DFT results

an O vacancy with added N near the interface of amorphous Al2O3 on amorphous InGa3Zn2O8, 4.9 Å into the amorphous InGa3Zn2O8 from interface 1 | hybrid DFT (HSE06) (remark: one site in one model; the defect moves or rebonds away from this site; a nearby site is lower; a lower state of another sort isn't counted; includes a wider rearrangement of the stack; its depth differs with its charge; this method missed its lab check) | Et − Ev (+5/+3), a-InGa3Zn2O8: 1.09 eV